DFT results

formula; case; functional; remark; segregation energy from a substitutional site in bulk MoSi2 (negative if bound) (most stable site) [eV]
Mo-site Si at the symmetric tilt grain boundary with (114) boundary plane and [1-10] tilt axis in C11b MoSi₂; antisite coverage of 1 atom per 0.81 nm²; GGA-PBEsol; not checked against measurements; -2.50